Computed values

compound; space group; functional; calculated smallest direct gap [eV]
GaAlAs2; P3m1; HSE06; 1.597